Computed values

Within r²SCAN, the (111) surface of MnPt7 [Fm-3m] is found to have a surface energy per unit area of 1.7 J m-2. Within GGA-PBEsol, a (110)-oriented HfZrC surface [Imma, #74] is found to have a surface energy per unit area of 2.0 J m-2. Within r2SCAN+rVV10, a (001)-oriented BaCaMgP2 surface [Cmc2_1, #36] (remark: may be polar) is found to have a surface energy per unit area of 0.8 J m-2. Measurements on the (100) surface of NaCl (Fm-3m) find a surface energy of 0.3 J/m² ((100) face, 298 K). a (100)-oriented NaCl surface was studied in r²SCAN, where its surface energy per unit area equals 0.2 J m-2. a (110)-oriented B20 OsSi surface was studied in r²SCAN, where its surface energy per unit area equals 2.4 J m-2. Within r²SCAN, a (310)-oriented Ba4GdCu3O9 surface [Pm-3n, #223] is found to have a surface energy per unit area of 1.1 J m-2. Within r²SCAN, a (211)-oriented antiperovskite K3OBr surface is found to have a surface energy per unit area of 0.3 J m-2. a (01-18)-oriented ZrTa3C4 surface [R-3m, #166] was studied in r²SCAN, where its surface energy per unit area equals 1.7 J m-2. The (110) surface of LiMgN [F-43m] was studied in r²SCAN, where its surface energy per unit area equals 1.3 J m-2. a (121)-oriented MgPd4H4 surface [I4/m, #87] was studied in r²SCAN, where its surface energy per unit area equals 0.8 J m-2. Within r²SCAN, a (110)-oriented GdMgSn surface [I4/mmm, #139] is found to have a surface energy per unit area of 1.0 J m-2. The (10-12) surface of Ta4Fe3 [P6/mmm] was studied in r²SCAN, where its surface energy per unit area equals 2.8 J m-2. a (10-12)-oriented ZrRhSn surface [P-62c, #190] was studied in r²SCAN, where its surface energy per unit area equals 1.5 J m-2. a (001)-oriented ordered Sc0.125Ga0.875N surface [Cm, #8] was studied in r²SCAN, where its surface energy per unit area equals 1.7 J m-2. The (10-2) surface of ZnCrF5 [C2/c] was studied in r2SCAN+U, where its surface energy per unit area equals 0.6 J m-2. The (131) surface of NbMo5 [Cmmm] was studied in r²SCAN, where its surface energy per unit area equals 3.0 J m-2. Within r²SCAN, the (102) surface of Ti2ZnAl [P4/mmm] is found to have a surface energy per unit area of 1.8 J m-2. a (0001)-oriented ZnMnTi2O6 surface [R3, #146] was studied in r²SCAN, where its surface energy per unit area equals 0.8 J m-2. Within r²SCAN, the (110) surface of Heusler Co2FeGe [Fm-3m] is found to have a surface energy per unit area of 2.0 J m-2. a (2-21)-oriented ZnNi9O10 surface [P-1, #2] was studied in r²SCAN, where its surface energy per unit area equals 1.1 J m-2. The (100) surface of GeSeS [P21/c] was studied in r2SCAN+rVV10, where its surface energy per unit area equals 0.1 J m-2. a (31-1)-oriented RbLiMoO4 surface [Cc, #9] was studied in r²SCAN, where its surface energy per unit area equals 0.4 J m-2. a (01-12)-oriented Ir2Ge3 surface [R-3c, #167] was studied in r²SCAN, where its surface energy per unit area equals 1.1 J m-2. a (101)-oriented BiCuOS surface [P4/nmm, #129] was studied in r²SCAN, where its surface energy per unit area equals 0.5 J m-2.